transition-state theory on rev-vdW-DF2//r²SCAN+rVV10 run on amorphous SiO₂ surface with an OH density of 4.1 nm⁻², reaction OH* + Si(nBu)(OH)3 → C4H11O3Si* + H2O (Si(nBu)(OH)3 = butyltrihydroxysilane), 1.45 nm² surface unit cell, gas-phase pressure of 10 Pa (remark: this method missed its lab check on sticking probabilities; one patch of a glass that a learned potential made; the adsorbed and transition states count from slightly different forms of the surface; the reference surface relaxed to a lower form; the slab has a lower form; with estimated vibrations) finished: Arrhenius parameter E_a for the rate constant from the adsorbed state at 250 °C = 1.16 eV, log10 of the surface reaction rate constant relative to the adsorbed state, k in s⁻¹, T = 250 °C = 2.2
transition-state theory on ωB97M-V//r²SCAN+rVV10 run on a-Si₃N₄ surface bearing 4.3 NH₂ groups and 4.3 NH groups per nm², reaction NH2* + aniline → NHPh* + NH3, 1.16 nm² surface unit cell, gas-phase pressure of 10 Pa (remark: r2SCAN+rVV10 missed its lab check on sticking probabilities; its edge-sharing tetrahedra may be unusually reactive; one patch of a glass that a learned potential made; the adsorbed and transition states count from slightly different forms of the surface; the slab has a lower form; with estimated vibrations) finished: Arrhenius parameter E_a for the rate constant from the adsorbed state at 250 °C = 1.90 eV, log10 of the surface reaction rate constant relative to the adsorbed state, k in s⁻¹, T = 250 °C = -6.7